First-principles data

We ran r2SCAN on Th$_5$Si$_3$ (space group P6$_3$/mcm) and found that its crystallographic density D$_x$ is 9.52 g/cc, its E$_{hull}$ (compound itself excluded from the hull) is 85 meV per atom, its cohesive energy E$_c$ is 6.02 eV atom⁻¹ and its D(E$_F$) is 0.58 per eV per atom.